Computed values

Ti6Si2B (P-62m) was studied in DFT (PBE), where its shear modulus equals 103 GPa and its Young's modulus equals 252 GPa.

Cs2 Re1 Se4 (No. 62) was studied in r²SCAN+rVV10, where its shear modulus equals 8 GPa and its Young's modulus equals 22 GPa.

ThP2S6 (P42/m) was studied in r²SCAN+rVV10, where its shear modulus equals 12 GPa and its Young's modulus equals 30 GPa.

Within DFT (r2SCAN), Gd2NiCuGe2 (Pmc21) is found to have a shear modulus of 61 GPa and a Young's modulus of 151 GPa.

L10 TiGa was studied in DFT (r2SCAN), where its shear modulus equals 81 GPa and its Young's modulus equals 201 GPa.

Within DFT (r2SCAN), K2Nb2O5F (P4/mmm) is found to have a shear modulus of 103 GPa and a Young's modulus of 258 GPa.

Within DFT (PBE), Nb7 Sb1 (No. 123) is found to have a shear modulus of 39 GPa and a Young's modulus of 108 GPa.

Ga1 Gd1 (No. 63) was studied in DFT (r2SCAN), where its shear modulus equals 41 GPa and its Young's modulus equals 101 GPa.

Within DFT (r2SCAN), KGdO2 (R-3m) is found to have a shear modulus of 50.4 GPa and a Young's modulus of 126 GPa.

Within DFT (r2SCAN), As1 Ni1 Zr1 (No. 62) is found to have a shear modulus of 76 GPa and a Young's modulus of 200 GPa.

Within r²SCAN+rVV10, Ca1 H2 Hf1 O4 (No. 14) is found to have a shear modulus of 70 GPa and a Young's modulus of 180 GPa.

Within DFT (r2SCAN), Ge2 O6 Sn1 (No. 136) is found to have a shear modulus of 126 GPa and a Young's modulus of 320 GPa.

Within DFT (r2SCAN), BaZr(BO3)2 (barium zirconium borate) (No. 167) is found to have a shear modulus of 36 GPa and a Young's modulus of 96 GPa.

Within DFT (r2SCAN), EuRhSi (P4/nmm) is found to have a shear modulus of 50.7 GPa and a Young's modulus of 123 GPa.

hexagonal Pd2As was studied in DFT (r2SCAN), where its shear modulus equals 14 GPa and its Young's modulus equals 42 GPa.

Within r²SCAN+U, ilmenite-type NiMnO3 (No. 148) is found to have a shear modulus of 109 GPa and a Young's modulus of 277 GPa.

Within DFT (r2SCAN), Eu1 Pt1 Si1 (No. 62) is found to have a shear modulus of 42 GPa and a Young's modulus of 111 GPa.

Within DFT (r2SCAN), As5 Cd2 La4 (No. 164) is found to have a shear modulus of 36 GPa and a Young's modulus of 92 GPa.

Fe2 Hf1 Si2 (No. 57) was studied in DFT (PBE), where its shear modulus equals 100 GPa and its Young's modulus equals 255 GPa.

Ba1 Cu1 S3 Ti1 (No. 63) was studied in DFT (r2SCAN), where its shear modulus equals 41 GPa and its Young's modulus equals 102 GPa.

Au4 Cs1 Ga3 Mn1 (No. 1) was studied in DFT (r2SCAN), where its shear modulus equals 17 GPa and its Young's modulus equals 46 GPa.

Within DFT (r2SCAN), B1 Ga1 W1 (No. 63) is found to have a shear modulus of 143 GPa and a Young's modulus of 359 GPa.

Within DFT (PBE), Ni3B4 (Immm) is found to have a shear modulus of 77 GPa and a Young's modulus of 210 GPa.

ordered LaHg1.5Cd0.5 (No. 191) was studied in DFT (r2SCAN), where its shear modulus equals 24 GPa and its Young's modulus equals 63 GPa.

Within DFT (r2SCAN), Al4 Ni5 Pt1 (No. 166) (ISPIN = 1) is found to have a shear modulus of 47 GPa and a Young's modulus of 131 GPa.

Z-phase CrNbN was studied in DFT (r2SCAN), where its shear modulus equals 163 GPa and its Young's modulus equals 395 GPa.

Within r²SCAN+rVV10, Rb2Se (dirubidium selenide) (No. 62) is found to have a shear modulus of 7 GPa and a Young's modulus of 18 GPa.

Within DFT (r2SCAN), Ca1 O10 U3 (No. 1) is found to have a shear modulus of 37 GPa and a Young's modulus of 91 GPa.

Within DFT (r2SCAN), As1 Mn1 Pt5 (No. 123) is found to have a shear modulus of 73 GPa and a Young's modulus of 196 GPa.

Ge2 K1 Mg4 Sb1 (No. 123) was studied in DFT (r2SCAN), where its shear modulus equals 34 GPa and its Young's modulus equals 81 GPa.

Within DFT (PBE), B2 Co3 Dy1 (No. 191) is found to have a shear modulus of 125 GPa and a Young's modulus of 313 GPa.

N4 Nb1 Sc2 Y1 (No. 139) was studied in DFT (r2SCAN), where its shear modulus equals 162 GPa and its Young's modulus equals 393 GPa.